{"compound": "tetragonal ErUPt6", "space_group": "P4/mmm, #123", "method": "r²SCAN+rVV10", "CIELAB chroma C*ab": 5, "color coordinate L*": 79, "CIELAB a*": -2, "CIELAB b*": -5, "smallest eigenvalue of the plasma frequency tensor [eV]": 1.68, "Ep,mid/Ep,max of the three principal plasma energies": 0.95}
{"compound": "hexagonal Nb2FeCo3", "space_group": "P63/mmc, #194", "method": "r2SCAN", "CIELAB chroma C*ab": 3, "color coordinate L*": 83, "CIELAB a*": 0.00, "CIELAB b*": 3, "smallest eigenvalue of the plasma frequency tensor [eV]": 1.70, "Ep,mid/Ep,max of the three principal plasma energies": 0.97}
{"compound": "hexagonal Pu2Ga3Al", "space_group": "P63/mmc, #194", "method": "r2SCAN", "CIELAB chroma C*ab": 1, "color coordinate L*": 80, "CIELAB a*": 0.00, "CIELAB b*": 1, "smallest eigenvalue of the plasma frequency tensor [eV]": 1.78, "Ep,mid/Ep,max of the three principal plasma energies": 0.77}
{"compound": "tetragonal TiV2N", "space_group": "P4/nmm, #129", "method": "r2SCAN", "CIELAB chroma C*ab": 4, "color coordinate L*": 78, "CIELAB a*": 0.00, "CIELAB b*": 4, "smallest eigenvalue of the plasma frequency tensor [eV]": 1.93, "Ep,mid/Ep,max of the three principal plasma energies": 0.91}